gas-phase reaction e + SnH2(AsH3) → SnH(AsH3) + H⁺ + 2e by r²SCAN-D4//ωB97X-D3(BJ) (remark: not checked against measurements) → thermochemical threshold at 0 K 16.20 eV
clean W(100), one impact of a neutral 8 eV He atom, incidence: normal, impact parameters: 0.70 Å (first-layer W) and 1.64 Å (W, 1.5 Å deep), slab temperature: 0 K, depth origin: topmost host atom, positive downward by r²SCAN molecular dynamics (remark: one trajectory, not a mean) → ΔE_pot at 0.7 fs 0.02 eV, ΔE_pot at 4 fs 0.09 eV, ΔE_pot at 7.3 fs 0.24 eV, ΔE_pot at 10.7 fs 1.24 eV, ΔE_pot at 13.8 fs 5.95 eV, ΔE_pot at 15.9 fs 3.73 eV
hexafluoroacetylacetone (enol) adsorbed on Mo(110), with half a layer of O in threefold hollows (2×1), coverage 0.89 per nm², reacted: split into C5HO2F6 (on Mo) and H (on O), 1 O-H bond opened by rev-vdW-DF2 (remark: not checked against measurements; other products may be lower) → energy change on reactive adsorption of the gas-phase molecule (negative if exothermic) -1.65 eV
Ni(CO)4 on the bare (010) surface of orthorhombic NiSi (Pnma, b the shortest lattice parameter), not dissociated, surface concentration 0.89E14 cm-2 by rev-vdW-DF2 (remark: may include a relaxation of the slab itself; partly dissociated, with a bond stretched by over 18%; the thin slab distorts; the surface is metastable, as it has a lower form; at best metastable, as a reacted form is lower in r2SCAN+rVV10) → shortest C_ads–Ni_surf bond distance 1.84 Å
Ti(NMe2)4 adsorbed on β-Si3N4(0001) with 6.0 OH and 6.0 NH per nm², not dissociated, surface concentration 0.67E14 cm-2 by r²SCAN+rVV10 (remark: the surface is metastable, as it has a lower form; at best metastable, as a reacted form is lower in r2SCAN+rVV10) → shortest donor-H-to-acceptor distance in O-H···N hydrogen bonds from the surface 1.58 Å, largest change in d(Ti–N) from the free to the adsorbed molecule 0.083 Å, largest change in d(C–N) from the free to the adsorbed molecule 0.021 Å, largest change in d(C–H) from the free to the adsorbed molecule -0.010 Å
the reaction SiH* → H* + Si* on Ru/Si-terminated CsCl-type RuSi(110) by harmonic transition-state theory on RPBE//rev-vdW-DF2 → log10(k_f/s⁻¹) at 200 °C 8.6, log10(k_f/s⁻¹) at 300 °C 9.5, log10(k_f/s⁻¹) at 400 °C 10.1, log10 k_b (s⁻¹ per site, unit coverages) at 300 °C 11.3
In-Zn-O in the amorphous phase (In:Zn at. ratio 1:3), Zn atom (bonded to 4 O; 2.90 Å from the defect) at interstitial H (charge +1; as a hydroxyl; nearest metals Zn at 2.4 Å, Zn at 2.4 Å, Zn at 2.5 Å, Zn at 2.9 Å and Zn at 2.9 Å) by LAK on r²SCAN geometries (remark: such values missed their lab check; a learned potential made the glass) → ⁶⁷Zn quadrupolar coupling constant C_Q 33.4 MHz
MeSH adsorbed on bare cubic TaN(100), distorted, coverage 0.65 per nm², intact by RPBE (remark: the same calculation in r2SCAN+rVV10 missed its lab check; the thin slab distorts; the surface is metastable, as it has a lower form) → E_slab+ads − E_slab − E_ads,free -0.31 eV
Co(PF3)4 on the Co/Si-terminated CoSi(100) surface at an initial Si adatom coverage of 12.8 nm⁻², A = 1.56 nm² by rev-vdW-DF2 → adsorbate net charge from Bader charge analysis -0.29 e, change in work function due to adsorption 0.03 eV, maximum harmonic vibrational wavenumber of the adsorbate 873 cm-1
the gas-phase dissociative electron attachment e⁻ + AlH3(NCMe) → AlH2(NCMe) + H⁻, NCMe: acetonitrile by PBE0-D3(BJ)//ωB97X-D3(BJ) (remark: not checked against measurements) → thermochemical threshold at 0 K 2.58 eV
SeOF2 → SeF2 + O (gas phase) by ωB97M-V//ωB97X-D3(BJ) (remark: not checked against measurements) → bond cleavage energy at 0 K 4.40 eV
AlMe2(OiPr) adsorbed on hydroxylated monoclinic HfO2(-111), with 2.3 terminal OH and 2.3 bridging OH per nm², not dissociated, surface concentration 0.76E14 cm-2 by r²SCAN+rVV10 → shortest C_ads–Hf_surf bond distance 2.55 Å, shortest H_ads–Hf_surf bond distance 2.29 Å, shortest O_ads–Hf_surf bond distance 2.15 Å, shortest Al_ads–O_surf bond distance 1.88 Å, largest change in d(Al–O) from the free to the adsorbed molecule 0.182 Å, largest change in d(Al–C) from the free to the adsorbed molecule 0.130 Å
superlattice built from repeated rutile TiO2/ZrO2 (100) bilayers, layers 3 and 3 cation planes thick, unstressed P2 cell, in the ideal rutile frame by DFT-LDA (remark: the same calculation in r2SCAN+rVV10 missed its lab check; the cell is polar, so this may be a frozen ferroelectric's response; undoped rutile TiO2 comes out much too soft) → soft-mode wavenumber along a 164 cm-1, soft-mode frequency (E ∥ b) 186 cm-1, soft-mode frequency (E ∥ c) 269 cm-1, relative weight of the soft mode in the phonon part of the permittivity (E ∥ a) 0.17, soft-mode dielectric strength normalised to the sum over all polar phonons (E ∥ b) 0.61, soft-mode fraction of the ionic dielectric constant along c 0.52
gaseous NBr2, name: nitrogen dibromide by ωB97X-D3(BJ) → harmonic vibrational wavenumber (mode 1 of 3, in increasing order) 204 cm-1, harmonic vibrational wavenumber (mode 2 of 3, in increasing order) 603 cm-1, harmonic vibrational wavenumber (mode 3 of 3, in increasing order) 690 cm-1
amorphous InGaZnO_x (In/Ga/Zn molar ratio 2/1/2), O atom (neighbours Ga at 1.79 Å (which has 4 O), In at 2.09 Å (5 O), In at 2.13 Å (5 O); 2.31 Å from the defect) at an O vacancy holding one H (charge +1; as H on metal; the missing O was bonded to 2 In, 1 Ga and 1 Zn; nearest metals Zn at 1.9 Å, In at 2.2 Å, Ga at 2.4 Å, In at 2.6 Å and Zn at 3.1 Å) by HSE06 ΔSCF on r²SCAN geometries (remark: not checked against measurements; a learned potential made the glass; without the cell's charged background, about 0.2 eV higher per unit of positive charge) → O 1s core-level shift (CLS) from the mean O binding energy in the pristine film 0.40 eV
amorphous InGaZnO_x (In/Ga/Zn molar ratio 5/1/6), Zn atom (with a share of the trapped electrons; neighbours O at 1.92, 2.03 and 2.11 Å; nearest metal In at 2.56 Å; 1.76 Å from the defect) at an O vacancy holding one H (charge -1; as H on metal; the missing O was bonded to 2 In and 2 Zn; nearest metals Zn at 1.8 Å, In at 2.0 Å, Zn at 2.3 Å, In at 2.7 Å and In at 3.7 Å) by r2SCAN meta-GGA (remark: a learned potential made the glass; it may ionize in a larger cell; metals trap two of the electrons, and in HSE06 such forms are almost never as stable as charge +1) → gain ΔN_s in sphere-integrated s-state occupation, referenced to the same atom in the defect-free system 0.08
gallium mononitride (GaN) (P6_3mc, hexagonal), WZ, uniaxial strain ⊥ (11-20), laterally clamped by GGA-PBEsol → true stress at 1.2% tensile strain 4.04 GPa, true stress at 3% tensile strain 9.66 GPa, true stress at 6% tensile strain 17.9 GPa, true stress at 9% tensile strain 24.7 GPa, true stress at 12% tensile strain 30.1 GPa, true stress at 15% tensile strain 34.2 GPa
ZB AlN containing 8.33% lanthanum (cation basis), zero external stress, random alloy modelled by one Al44La4N48 SQS by GGA-PBEsol (remark: not checked against measurements) → lattice parameter a 4.469 Å
CNH* on Ru(0001) by rev-vdW-DF2 → adsorbate net charge from Bader charge analysis -0.57 e, adsorption-induced work function shift Δφ for a surface area of 1.02 nm² per adsorbate -0.17 eV, maximum harmonic vibrational wavenumber of the adsorbate 3328 cm-1
Σ39 (111) twist grain boundary in fcc Al by GGA-PBEsol (remark: not checked against measurements) → W_sep 1.68 J/m2
wz-AlN:Zn,Ti with 16.7% Zn and 16.7% Ti as percentages of all cation sites, (0001)-oriented film at -3% biaxial strain, single Al32Zn8Ti8N48 special quasirandom structure, monodomain by r²SCAN+rVV10 (remark: this method missed its lab check) → d33,f along the film normal 2.29 pm/V
amorphous HfO2 on amorphous InGaZn4O7, Hf atom (bonded to 5 O at 2.02 to 2.42 Å and 1 N at 2.16 Å; bonded to the added N; 0.3 Å into the amorphous HfO2 from the interface) at an O vacancy with added NH (charge 0; 1.2 Å into the amorphous InGaZn4O7 from the interface) in a stack by r²SCAN ΔSCF on HSE06 geometries (remark: atoms' shifts narrowly missed their lab check; one small model of the interface; the frozen core made Hf's shifts 21% too large in test molecules) → Hf 4f XPS peak shift toward higher binding energy from the average position inside the amorphous HfO2 before the defect is introduced -0.08 eV
dissociative ionization of gas-phase CH2=CHCN by electron impact to give H⁺ + CH2CCN + 2e⁻, parent molecule: acrylonitrile by CCSD(T)//ωB97X-D3(BJ) → thermochemical threshold at 0 K 18.13 eV
amorphous In-Ga-Zn oxide (In:Ga:Zn = 2:3:1), O atom (neighbours Zn at 2.00 Å (which has 4 O), In at 2.19 Å (6 O), In at 2.23 Å (4 O), In at 2.25 Å (6 O); 3.45 Å from the defect) at an O vacancy (charge +1; the missing O was bonded to 1 In, 1 Ga and 1 Zn; nearest metals In at 1.9 Å, Zn at 2.3 Å, Ga at 2.6 Å, In at 3.0 Å and In at 3.2 Å) by r2SCAN meta-GGA (remark: not checked against measurements; a learned potential made the glass; this form is never the stable one in HSE06) → isotropic ¹⁷O hyperfine constant a_iso -53.3 MHz, principal ¹⁷O hyperfine coupling constant of smallest magnitude -45.4 MHz, intermediate-magnitude principal component of the oxygen-17 hyperfine interaction -45.5 MHz, largest-magnitude ¹⁷O A-tensor principal component -69.2 MHz